[HSEsol] cubic LaFeO3: largest local magnetic moment (spin contribution) = 4.248 Bohr magnetons [expt.: LaFeO3 (Pnma): ordered moment 4.6 μB (for Fe)]